PBEsol ΔSCF on r2SCAN+rVV10 geometries run on clean AlN(10-10), F atom (bonded to C; F-C 1.34 Å; one of 6 alike) of intact adsorbed octafluorocyclobutane, at a coverage of 1.08/nm² (remark: its lab check passed, but had no case like this; less sure, as electrons probably drifted into a level that the hole pulls down) finished: F 1s core-level binding energy (CLBE, from the surface's pre-adsorption vacuum level, aligned to one measured peak) = 694.08 eV